{"formula": "monoclinic HfO2, space group P21/c, doped with sodium (6.25% of cation sites) and containing 4.69% compensating oxygen vacancies", "case": "stress-free, one quasi-random Hf30Na2O61 cell", "xc": "r²SCAN", "remark": "not checked against measurements", "shortest edge of the pseudocubic cell [Å]": 5.126, "middle edge of the pseudocubic cell [Å]": 5.178, "longest edge of the pseudocubic cell [Å]": 5.309}
{"formula": "monoclinic (P21/c) HfO2 with Al on 12.5% of the cation sites and W on 6.25% of the cation sites", "case": "stress-free, one quasi-random Hf26Al4W2O64 cell", "xc": "r2SCAN+rVV10", "remark": "not checked against measurements", "shortest edge of the pseudocubic cell [Å]": 5.054, "middle edge of the pseudocubic cell [Å]": 5.076, "longest edge of the pseudocubic cell [Å]": 5.293}
{"formula": "yttrium and phosphorus co-doped tetragonal-phase HfO2 (P42/nmc), at 3.12% and 3.12% of cation sites, respectively", "case": "stress-free, one quasi-random Hf30YPO64 cell", "xc": "DFT-LDA", "remark": "not checked against measurements", "shortest edge of the pseudocubic cell [Å]": 5.011, "middle edge of the pseudocubic cell [Å]": 5.019, "longest edge of the pseudocubic cell [Å]": 5.094}
{"formula": "polar orthorhombic (Pca21) HfO2 with Al on 12.5% of the cation sites and compensating vacancies on 3.12% of the O sites", "case": "clamped to the polar phase's (001) plane at +2% biaxial strain, in its own lowest orientation, one quasi-random Hf28Al4O62 cell", "xc": "r2SCAN+rVV10", "remark": "not checked against measurements; the best-oriented polar phase is strongly distorted", "shortest edge of the pseudocubic cell [Å]": 4.932, "middle edge of the pseudocubic cell [Å]": 5.073, "longest edge of the pseudocubic cell [Å]": 5.353}
{"formula": "tetragonal (P42/nmc) phase of HfO2 doped with Nd on 6.25% of cation sites, with 1.56% of the O sites vacant for charge compensation", "case": "clamped to the polar phase's (001) plane at 0% biaxial strain, in its own lowest orientation, one quasi-random Hf30Nd2O63 cell", "xc": "DFT-LDA", "remark": "not checked against measurements; the tetragonal cell is distorted, and is tetragonal only on average", "shortest edge of the pseudocubic cell [Å]": 5.000, "middle edge of the pseudocubic cell [Å]": 5.053, "longest edge of the pseudocubic cell [Å]": 5.206}
{"formula": "polar orthorhombic (Pca21) Hf0.5Zr0.5O2 with Ba on 6.25% of the cation sites and compensating vacancies on 3.12% of the O sites", "case": "clamped to the polar phase's (111) plane at +2% biaxial strain, in its own lowest orientation, one quasi-random Hf15Zr15Ba2O62 cell", "xc": "r2SCAN+rVV10", "remark": "not checked against measurements; the best-oriented polar phase is strongly distorted", "shortest edge of the pseudocubic cell [Å]": 5.084, "middle edge of the pseudocubic cell [Å]": 5.158, "longest edge of the pseudocubic cell [Å]": 5.291}
{"formula": "antipolar orthorhombic (Pbca) ZrO2 with Zn on 3.12% of the cation sites and compensating vacancies on 1.56% of the O sites", "case": "clamped to the polar phase's (001) plane at +2% biaxial strain, in its own lowest orientation, one quasi-random Zr31ZnO63 cell", "xc": "r2SCAN+rVV10", "remark": "not checked against measurements", "shortest edge of the pseudocubic cell [Å]": 4.953, "middle edge of the pseudocubic cell [Å]": 5.160, "longest edge of the pseudocubic cell [Å]": 5.369}
{"formula": "P21/c-phase Hf0.5Zr0.5O2 doped with magnesium (3.12% of cations), with oxygen vacancies on 1.56% of oxygen sites for charge compensation and on another 1.56% without compensation", "case": "stress-free, one quasi-random Zr16Hf15MgO62 cell", "xc": "HSE", "remark": "not checked against measurements", "shortest edge of the pseudocubic cell [Å]": 5.140, "middle edge of the pseudocubic cell [Å]": 5.175, "longest edge of the pseudocubic cell [Å]": 5.305}
{"formula": "polar orthorhombic (Pca21) HfO2 with La on 6.25% of the cation sites and compensating vacancies on 1.56% of the O sites", "case": "clamped to the polar phase's (111) plane at -3% biaxial strain, in its own lowest orientation, one quasi-random Hf30La2O63 cell", "xc": "r2SCAN+rVV10", "remark": "not checked against measurements", "shortest edge of the pseudocubic cell [Å]": 5.014, "middle edge of the pseudocubic cell [Å]": 5.055, "longest edge of the pseudocubic cell [Å]": 5.200}
{"formula": "Mg:HfO2 in the antipolar Pbca phase, 6.25 cation% Mg, with compensating V_O on 3.12% of O sites", "case": "clamped to the polar phase's (111) plane at +2% biaxial strain, in its own lowest orientation, one quasi-random Hf30Mg2O62 cell", "xc": "r²SCAN", "remark": "not checked against measurements", "shortest edge of the pseudocubic cell [Å]": 5.081, "middle edge of the pseudocubic cell [Å]": 5.098, "longest edge of the pseudocubic cell [Å]": 5.260}
{"formula": "tetragonal (P42/nmc) HfO2 with Sc on 6.25% of the cation sites and H on 3.12% of the anion sites", "case": "stress-free, one quasi-random Hf30Sc2O62H2 cell", "xc": "GGA-PBEsol", "remark": "not checked against measurements", "shortest edge of the pseudocubic cell [Å]": 5.043, "middle edge of the pseudocubic cell [Å]": 5.044, "longest edge of the pseudocubic cell [Å]": 5.159}
{"formula": "lanthanum-doped ZrO2 in the polar Pca2_1 phase, La on 6.25% of cation sites with compensating V_O on 1.56% of O sites", "case": "clamped to the polar phase's (111) plane at +1% biaxial strain, in its own lowest orientation, one quasi-random Zr30La2O63 cell", "xc": "DFT-LDA", "remark": "not checked against measurements", "shortest edge of the pseudocubic cell [Å]": 5.061, "middle edge of the pseudocubic cell [Å]": 5.095, "longest edge of the pseudocubic cell [Å]": 5.256}
{"formula": "antipolar Pbca-ZrO2 with 3.12% O-site vacancies that are not charge-compensated", "case": "clamped to the polar phase's (001) plane at +2% biaxial strain, in its own lowest orientation, Zr32O62 cell", "xc": "DFT-LDA", "remark": "not checked against measurements", "shortest edge of the pseudocubic cell [Å]": 4.894, "middle edge of the pseudocubic cell [Å]": 5.118, "longest edge of the pseudocubic cell [Å]": 5.316}
{"formula": "Tm:ZrO2 in the antipolar Pbca phase, 18.8 cation% Tm, with compensating V_O on 4.69% of O sites", "case": "stress-free, one quasi-random Zr26Tm6O61 cell", "xc": "GGA-PBEsol", "remark": "not checked against measurements; a more distorted form of the stress-free antipolar phase is lower", "shortest edge of the pseudocubic cell [Å]": 5.115, "middle edge of the pseudocubic cell [Å]": 5.120, "longest edge of the pseudocubic cell [Å]": 5.222}
{"formula": "monoclinic ZrO2 (P21/c) alloyed with Si and Ti at 3.12% and 3.12% of the metal sites, respectively", "case": "stress-free, one quasi-random Zr30SiTiO64 cell", "xc": "DFT-LDA", "remark": "not checked against measurements", "shortest edge of the pseudocubic cell [Å]": 5.091, "middle edge of the pseudocubic cell [Å]": 5.142, "longest edge of the pseudocubic cell [Å]": 5.261}
{"formula": "tetragonal (P42/nmc) HfO2 with Y on 6.25% of the cation sites and H on 3.12% of the anion sites", "case": "stress-free, one quasi-random Hf30Y2O62H2 cell", "xc": "r2SCAN+rVV10", "remark": "not checked against measurements", "shortest edge of the pseudocubic cell [Å]": 5.059, "middle edge of the pseudocubic cell [Å]": 5.069, "longest edge of the pseudocubic cell [Å]": 5.171}